At the PBEsol level, the 180° DW on (010) in o-ZrO2 (Pca21) (0% a-axis and +3% b-axis strain transverse to the polar axis, tetragonal pattern maintained, polar layers half a cell out of registry) (remark: not checked against measurements) shows a domain wall energy of 221 mJ/m², a wall-migration barrier for the entire wall advancing one step, each O staying in its own cation tetrahedron of 54.9 mJ/m² and a polarisation change across the wall, with oxygen remaining in its cation tetrahedron of 99.2 μC cm⁻².
According to PBEsol, the band of the bend of OH bonded to Si (mixed with the Si-O stretch of OH bonded to Si; motion of the slab's own bonds; the lower in wavenumber of 2 such; one mode per cell) at the reacting site before the step O-H* + SiPh(OMe)3 → O-SiPh(OMe)2* + MeOH on amorphous SiO2 with 4.1 OH/nm² (slab model with a cell area of 1.5 nm²) (remark: such values missed their lab check in r2SCAN+rVV10; one small patch, and a learned potential made the glass; less sure, as it couples to atoms that were held) has a vibrational frequency in the harmonic approximation of 812 cm⁻¹.
According to r²SCAN ΔSCF on r²SCAN+rVV10 geometries, an N atom (in C2H6N; bonded to 2 C, and to Si of the surface) of reacted Ta(NMe2)5 (split into C6H18N3Ta (on Si) and 2 × C2H6N (on Si)) on bare Si(100) p(2×2) surface with tilted dimers (coverage = 0.85/nm2) (remark: its lab check passed, but had no case like this; other products may be lower) has a BE(N 1s) relative to E_vac of the surface prior to adsorption (single-line experimental calibration) of 403.43 eV.
According to r²SCAN+rVV10, the band of the C-H stretch of CH3 bonded to O (one mode per cell) at the reacting site after the step O-H* + Hf(OMe)4 → O-Hf(OMe)3* + MeOH on hydroxylated α-Al2O3(0001) (15.3 bridging OH/nm²) (slab model with a cell area of 1.4 nm²) (remark: not checked against measurements; the product may have lower forms) has a surface-normal component of the infrared intensity per cell of 6.6 km/mol.
At the HSE06 on r²SCAN geometries level, an O atom (bonded to 4 In; 2.46 Å from the defect) at interstitial H (charge -1; as H on metal; nearest metals In at 1.9 Å, In at 1.9 Å, In at 3.0 Å, In at 3.1 Å and In at 3.4 Å) in amorphous In-Zn-O with In:Zn = 2:1 (remark: such values missed their lab check; a learned potential made the glass; the structure isn't a minimum in HSE06; usually not the lowest form at this charge) shows a ¹⁷O QCC (C_Q) of -2.29 MHz.
At the rev-vdW-DF2 level, atomic carbon adsorbed on rhodium (111) with iodine preadsorbed at 4.0 atoms/nm² (periodic surface cell of 1.01 square nanometres) (remark: this method missed its lab check on clean surfaces) shows an energy of formation from CH4(g) and H2(g) of 1.82 eV and a ΔE_ads relative to the clean surface (positive = weaker adsorption) of 0.43 eV.
At the r²SCAN-D4//ωB97X-D3(BJ) level, the gas-phase ion-pair formation e⁻ + Rh(hfac)(cod) → Rh(cod)⁺ + hfac⁻ + e⁻ (cod: 1,5-cyclooctadiene, hfac: hexafluoroacetylacetonato) (remark: not checked against measurements) shows a minimum energy thermochemically required for the reaction at 0 K of 6.73 eV.
According to r²SCAN with a full core hole, an O atom (neighbours Zn at 2.01 Å (which has 4 O), Zn at 2.03 Å (4 O), In at 2.14 Å (5 O), In at 2.31 Å (4 O); 2.43 Å from the defect) at an O vacancy (charge 0; the missing O was bonded to 3 In and 1 Ga; nearest metals Ga at 1.6 Å, In at 1.9 Å, In at 2.4 Å, In at 2.4 Å and Ga at 3.5 Å) in amorphous In-Ga-Zn oxide (In:Ga:Zn = 2:1:2) (1 eV broadening, energy scale calibrated to ZnO's measured peak) (remark: such values missed their lab check; a learned potential made the glass) has an oxygen K-edge XAS onset (0.25 Mb cross-section threshold) of 531.35 eV, a centre of gravity of the oxygen K-edge X-ray absorption spectrum over 528–548 eV of 538.36 eV, a X-ray absorption peak energy Ep (O K edge, 1st of 5 peaks) of 532.6 eV, an O K-edge absorption peak energy (2nd of 5 peaks) of 534.7 eV, an oxygen K-edge NEXAFS peak position (3rd peak out of 5) of 537.0 eV and a location of the 4th of 5 maxima in the O K-edge absorption cross-section of 540.8 eV.
At the HSE06 on r²SCAN geometries level, an In atom (bonded to 5 O; 2.77 Å from the defect) at an O vacancy (charge 0; the missing O was bonded to 1 In, 1 Ga and 1 Zn; nearest metals Ga at 1.4 Å, Zn at 1.5 Å, In at 2.8 Å, Ga at 3.3 Å and Zn at 3.5 Å) in amorphous In-Ga-Zn-O (In:Ga:Zn = 1:1:4) (remark: such values missed their lab check, which had only other elements; a learned potential made the glass) shows a ¹¹⁵In NMR quadrupolar coupling parameter C_Q of -111 MHz.
According to r2SCAN, an O atom (bonded to 1 In, 1 Ga and 1 Zn; 2.73 Å from the defect) at an O vacancy holding one H (charge -1; as H on metal; the missing O was bonded to 1 In, 1 Ga and 1 Zn; nearest metals Zn at 1.5 Å, Ga at 1.6 Å, In at 2.4 Å, Ga at 3.1 Å and Zn at 3.3 Å) in amorphous In-Ga-Zn-O (In:Ga:Zn = 1:3:2) (remark: not checked against measurements; a learned potential made the glass; the structure isn't a minimum in HSE06; metals trap two of the electrons, and in HSE06 such forms are almost never as stable as charge +1; without the cell's charged background, about 0.2 eV higher per unit of positive charge; with the core hole its sign may differ) has an O 1s binding energy shift in the initial-state approximation, relative to the O mean in the pristine film of -0.07 eV and an O 1s BE shift (initial state only, same atom, defective minus pristine) of 0.01 eV.
At the r²SCAN with half a core hole level, an O atom (neighbours Ga at 1.89 Å (which has 4 O), Ga at 2.05 Å (5 O), In at 2.32 Å (5 O), In at 2.35 Å (5 O); 2.8 Å from the defect) at an O vacancy (charge 0; the missing O was bonded to 3 In and 1 Zn; nearest metals Zn at 1.6 Å, In at 1.6 Å, In at 2.3 Å, In at 2.5 Å and Ga at 3.6 Å) in glassy InGaZnO4 (remark: such values missed their lab check; a learned potential made the glass) shows an oxygen K-edge absorption threshold shift ΔE relative to the same atom in the absence of the defect of -0.92 eV and a defect-induced shift of the same atom's O K-edge absorption centroid of -0.21 eV.
According to ωB97M-V//ωB97X-D3(BJ), the gas-phase dissociation TeF4⁻ → TeF3 + F⁻ (remark: not checked against measurements) has a dissociation energy D_0 of 3.07 eV.
According to ωB97X-D3(BJ), the gas-phase reaction MoOF4 + SiCl(OSiH3)3 → Mo(OSi(OSiH3)3)ClF4 (second reactant: a molecular model of a chloride; surface modeled: silica) has an entropy change of the reaction at 298 K and 1 bar of -197.1 J/(mol K) and a reaction zero-point energy change ΔE_ZPE of 5.6 kJ mol⁻¹.
At the PBEsol ΔSCF on r²SCAN+rVV10 geometries level, a C atom (in C4H4S; bonded to H, C and S, and to Mo of the surface) of reacted thiophene (rearranged) on clean Mo(110) (coverage = 0.89/nm2) (remark: its lab check passed, but had no case like this; other products may be lower) shows a C 1s BE (vs. EF, one-point calibration to experiment) of 284.14 eV.
At the B3LYP-D4/C-PCM with no outer waters level, [Ba(HPO4)(H2O)8] in water (capped square antiprismatic, singlet, ligand bound by 1 phosphoryl O, protonated at phosphoryl O; ligand, in any protonation state: phosphate) shows a distance from the most positive H to its bonded O atom of 0.970 Å, a zero-point energy (ZPE) of 564.0 kJ mol⁻¹ and a barium coordination number (CN) of 9.
According to B3LYP-D4/C-PCM, the 3rd TS of Si-O scission in SiO2 wet etching (etchant HF, water solvent, cluster model Si(OH)3-OSiH3) (1 further explicit water, etchant at 1 mol/L, associative path; at this point: Si-O breaks) has a silicon–oxygen separation along the bond to the leaving group of 2.156 Å and a magnitude of the imaginary vibrational frequency of 69 cm⁻¹.